Compound, Space group, System, Theory, Remark, top zone-centre optical mode [cm⁻¹]
triclinic Pt2NiPdTe8, P-1, -, rVV10, without LO-TO splitting, 193
Ru2CoAl, P4/mmm, -, DFT (PBEsol), without LO-TO splitting, 366
monoclinic Hf4N3, C2/m, -, HSE06 hybrid DFT, without LO-TO splitting, 573
orthorhombic Ta11W, Cmmm, -, PET-OMAD-S (machine-learned potential), without LO-TO splitting, 174
trigonal La3YSc2O9, P3m1, -, MACE-MPA-0 (machine-learned potential), without LO-TO splitting, 629
orthorhombic CaMgLa2O5, Immm, -, MACE-MPA-0 (machine-learned potential), without LO-TO splitting, 730
monoclinic C12H12S4, P21/c, -, rVV10, without LO-TO splitting, 3025
Zr4RhCu, Cmmm, -, PET-MAD-S 1.6 (machine-learned potential), without LO-TO splitting, 222
tetragonal HfSiSe, P4/nmm, (100)-plane biaxial strain: +2%, PET-OMat-S (machine-learned potential), without LO-TO splitting, 323
Hf3TiP4, P3m1, -, PET-OMAD-S (machine-learned potential), without LO-TO splitting, 404
tetragonal CaTeO4, I41/a, -, r2SCAN meta-GGA, without LO-TO splitting, 791
trigonal NiAgPd2In2, P3m1, -, PET-OMat-S (machine-learned potential), without LO-TO splitting, 180
orthorhombic YCoAlGa, Cmc21, -, PET-OMat-S (machine-learned potential), without LO-TO splitting, 302
orthorhombic Ca3Ni2O5, Cmmm, -, PET-OMat-S (machine-learned potential), without LO-TO splitting, 607
tetragonal La2CuIrAs2O2, P-4m2, -, MACE-MPA-0 (machine-learned potential), without LO-TO splitting, 400
orthorhombic TiSi, Cmmm, +0.5% uniaxial deformation along [001], DFT (PBEsol), without LO-TO splitting, 361
tetragonal Sr2IrPtSi2, P-4m2, -, BLYP, without LO-TO splitting, 321
triclinic C10H20MgO12, P-1, external pressure of 1.5 GPa, rVV10, without LO-TO splitting, 3442
rhombohedral CaPtAl4Ge2, R-3m, -, PET-OMat-S (machine-learned potential), without LO-TO splitting, 285
C20H10N2, P-1, -, rVV10, without LO-TO splitting, 3134
trigonal Sc2Zr3N4, P-3m1, -, SevenNet-0 (machine-learned potential), without LO-TO splitting, 605
monoclinic AuGe4P2, C2/m, -, SevenNet-0 (machine-learned potential), without LO-TO splitting, 286
monoclinic C28H22O2S4, P21/c, external pressure of 1.5 GPa, r²SCAN+D3(BJ), without LO-TO splitting, 3254
tetragonal PdAgGa2, P4/mmm, -, DFT (PBEsol), without LO-TO splitting, 181
monoclinic Co2Ag2CuRh, C2/m, -, PET-OMat-S (machine-learned potential), without LO-TO splitting, 247
PdZn2Al, P63/mmc, -, PET-OMat-S (machine-learned potential), without LO-TO splitting, 317
Ta4RhFe3, P4/mmm, -, DFT (PBEsol), without LO-TO splitting, 204
Sr3Fe2O4Br2, I4/mmm, -, DFT (PBEsol), without LO-TO splitting, 505
tetragonal MgIn2, I4/mmm, +4.5% uniaxial deformation along [110], r2SCAN meta-GGA, without LO-TO splitting, 184
Mg4Rh2CoAu, R-3m, -, SevenNet-0 (machine-learned potential), without LO-TO splitting, 291
tetragonal Co2CuAl, P4/mmm, -, MACE-MPA-0 (machine-learned potential), without LO-TO splitting, 296
monoclinic ZnNbVO6, Cm, -, MACE-MPA-0 (machine-learned potential), without LO-TO splitting, 931